Calculated properties

vdW-DF2 predicts that CHF3(ads) on clean Pd(111) (molecular adsorption, coverage 0.95 nm⁻²) (remark: the same calculation in r2SCAN+rVV10 missed its lab check) has an adsorption energy (negative if bound) of -0.21 eV.

RPBE on rescaled r2SCAN geometries gives the Mn-Cl pair (Mn on Cu's site and Cl on Cu's site) in Cu [No. 225] (d = 4.99 Å vs 5.05 Å on the ideal lattice, 1 host neighbor in common, 108-site cell) (remark: the same calculation in r2SCAN missed its lab check on indium's pairs in Cu and Ag) a binding energy (positive if they attract) of 0.043 eV.

DD-RSH-CAM predicts that Li substituting for Ge in hexagonal GeO2 has a distance from the Li atom to its nearest neighbour, O (charge +3) of 1.95 Å, a displacement of the Li atom from the lattice site (charge +3) of 2.46 Å, a distance from the Li atom to its nearest neighbour, O (charge +2) of 1.86 Å, a displacement of the Li atom from the lattice site (charge +2) of 2.16 Å, a distance from the Li atom to its nearest neighbour, O (charge 0) of 1.74 Å and a displacement of the Li atom from the lattice site (charge 0) of 0.12 Å.

HSE06 on r2SCAN geometries gives GaSb (F-43m) at 6.25% S occupancy of the Sb site (1.1×10²¹ S atoms per cm³) (periodic impurity array (q = 0), undoped r2SCAN+rVV10 latt. params., w/o SOC) (remark: this method missed its lab check; the sampled k-points may miss some valleys) a rise of the absorption edge (undoped host with as many electrons in jellium) of 0.650 eV, an optical effective mass (undoped host with as many electrons in jellium) of 0.201 m_e and a unscreened plasma energy (undoped host with as many electrons in jellium) of 2.75 eV.

rev-vdW-DF2 predicts that the sublimation 1/2 In2(mmp)2(Me)4(s) → InC7H17O2(g) (molecular crystal, SG P21/c, 2 f.u./primitive cell) (remark: this method missed its lab check on differences between like compounds; this functional's sublimation energies depend on the pseudopotentials) has a sublimation enthalpy at 298 K of 137.5 kJ/mol.

HSE06 gives Re on Al's site in wurtzite AlN [P63mc] (charge -1, spin 5/2, about C3v symmetry, nucleus: Al with 4 N at 1.89 Å, 5.14 Å from the atom with the most spin) a quadrupole coupling eQVzz/h of ²⁷Al of 0.69 MHz, a net spin on the atom (in its Voronoi cell) of 0.004 electrons, a net s spin on the atom (in its PAW sphere) of 0.001 electrons and a net p spin on the atom (in its PAW sphere) of 0.002 electrons.

optB88-vdW on rev-vdW-DF2 geometries gives an ordered monolayer of the alkyne C10H18 (R-C≡CH → RCC* + ½ H2, R = octyl) on bare (111)-oriented iridium surface (packing density 4.49 molecules/nm², 2 per supercell) (remark: not checked against measurements; noisy by about 0.05 eV) a work function of the uncoated surface of 5.77 eV.

PBEsol on r2SCAN+rVV10 geometries predicts that a freestanding HfO2 membrane with (100) faces and 6 cation layers, derived from the polar oIII polymorph (Pca2_1) (polar axis c, 1×2 cell, bare, doped with 1 Ta for Hf and 1 N for O per 51 Å² cell, dopants in the middle layers) (remark: not checked against measurements; the doped film is only metastable) has a solution energy (taking up monoclinic TaON and giving off monoclinic HfO2) of 0.580 eV per Ta and a magnitude of the change on doping in the vacuum-level step of 0.05 eV.

r2SCAN ΔSCF on r2SCAN+rVV10 geometries gives a surface Zr atom (bonded to 6 O, and to C of the adsorbate; 1.8 Å below the adsorbate-free surface's top heavy atom) beside reacted CF2 (split into CHFO (with OH from the slab, on Zr) and F (on Zr)) on hydroxylated m-ZrO2(-111) slab with 4.5 bridge-bonded OH per nm² of surface (coverage = 0.75/nm2) (remark: its lab check passed, but had no case like this; its calibration, in a metal, may not carry over; other products may be lower; less sure for a transition metal in a compound) a core-level Zr 3d5/2 binding energy (from the vacuum level of the adsorbate-free surface, calibrated to one measured line) of 186.08 eV.

optB88-vdW//rev-vdW-DF2 predicts that Al(CH3)3* → Al(CH3)2* + CH3* on Ru(0001) precovered with 11.8 F atoms/nm² (slab area 1.02 × 10⁻¹⁴ cm² per cell) (remark: the same calculation in rev-vdW-DF2 missed its lab check on clean surfaces' barriers; any barrier to entering the layer is left out; no saddle, as the path falls straight to the products; the top lies below the separated reactants or products) has an energy of the proposed path's top relative to the gas-phase reactant of -1.97 eV.

r2SCAN predicts that an O atom (bonded to 1 Ga and 2 Zn; to 1 Ga and 3 Zn without the defect; 1.60 Å from the defect) at an O vacancy (charge +2; the missing O was bonded to 2 In and 2 Zn; nearest metals Zn at 2.2 Å, Zn at 2.2 Å, Ga at 2.7 Å, In at 2.8 Å and In at 2.9 Å) in amorphous InGaZnO_x (In/Ga/Zn molar ratio 1/1/4) (remark: not checked against measurements; a learned potential made the glass; without the cell's charged background, about 0.2 eV higher per unit of positive charge; with the core hole its sign may differ) has an initial-state O 1s binding-energy shift (relative to its element's mean in the defect-free film) of 0.45 eV and an initial-state O 1s binding-energy shift (relative to the same atom without the defect) of 0.52 eV.

harmonic transition-state theory on r2SCAN+rVV10//rev-vdW-DF2 predicts that the reaction MoH2Cp2* → MoH2(Cp)* + (Cp)* on Mo/N-terminated β-Mo2N(001) (remark: the same calculation in rev-vdW-DF2 missed its lab check on barriers; an adsorbate's ring lies on the surface, and has nearly left its metal; it probably has a faster way to split) has a log10 of the forward rate constant in s⁻¹ (200 °C) of 11.9, a log10 of the forward rate constant in s⁻¹ (300 °C) of 12.2 and a log10 of the forward rate constant in s⁻¹ (400 °C) of 12.4.